Compound	Theory	Remark	Radius of the largest interstitial hole, to the nearest nucleus [Å]
Σ37 (43-70)[0001] symmetric tilt grain boundary in hcp Ru	r2SCAN meta-GGA	may depend on the cell's size	1.90
(011) twin boundary in monoclinic ZrO2	r2SCAN meta-GGA	may depend on the cell's size	2.17
the (111) twin boundary in MnP-type NiSi	r2SCAN meta-GGA	-	2.15
the Σ39 (111) twist grain boundary in diamond-cubic Si	r2SCAN meta-GGA	-	2.59
asymmetric 54.0° grain boundary (-2 -11 8)/(-4 -1 2) (Σ63) in fcc Rh	r2SCAN meta-GGA	-	2.08
Σ51 (117)[1-10] symmetric tilt grain boundary in rock-salt MgO	r2SCAN meta-GGA	-	3.31
the asymmetric 52.2° grain boundary (5 -11 3)/(-5 -9 7) (Σ31) in fcc Ir	r2SCAN meta-GGA	-	2.25
Ni-rich planar antiphase boundary with habit plane (1 0 0) and shift vector 1/2[1 -1 1] in NiAl with the CsCl structure	r2SCAN meta-GGA	-	1.61
the Σ13 (111) twist grain boundary in fcc Al	r2SCAN meta-GGA	-	2.04
the Σ17 (530)[001] symmetric tilt grain boundary in fcc Cu	r2SCAN meta-GGA	-	1.96
the Σ73 (11 5 0)[001] symmetric tilt grain boundary in bcc W	r2SCAN meta-GGA	-	2.18
the Σ9 (111)/(-1-15)[1-10] asymmetric tilt grain boundary in bcc Nb	r2SCAN meta-GGA	may depend on the cell's size	2.14
asymmetric 26.5° grain boundary (7 -12 4)/(-13 -6 2) (Σ19) in bcc Mo	r2SCAN meta-GGA	-	2.12
the Σ33 (441)[1-10] symmetric tilt grain boundary in CsCl-type RuAl	r2SCAN meta-GGA	-	2.17
(21-34) twin boundary in WC-type TaN	r2SCAN meta-GGA	a lower structure may exist	2.23
a fault with a vector of about [0.6 -0.7 0.5], which began as the Ir-rich antiphase boundary on (2 1 0) with displacement vector 1/2[1 -1 1] in CsCl-type IrAl	r2SCAN meta-GGA	it slid to another displacement vector as it relaxed	1.89
the Σ3 (111)[1-10] symmetric tilt grain boundary in L12 Al3Sc	r2SCAN meta-GGA	-	2.04
Σ3 (22-1)/(001)[1-10] asymmetric tilt grain boundary in fluorite NiSi2	r2SCAN meta-GGA	-	2.33
the Σ25 (534)[11-2] symmetric tilt grain boundary in rock-salt TiN	r2SCAN meta-GGA	-	1.98
the Σ3 (77-5)/(-1 -1 11)[1-10] asymmetric tilt grain boundary in fcc Ag	r2SCAN meta-GGA	may depend on the cell's size	2.20
asymmetric 50.1° grain boundary (2 -3 0)/(-2 8 -7) (Σ39) in CsCl-type RhAl	r2SCAN meta-GGA	-	2.22
asymmetric 67° GB with boundary planes (-4 7 -1) and (1 -6 13) in WSi2 with the C11b structure	r2SCAN meta-GGA	-	2.12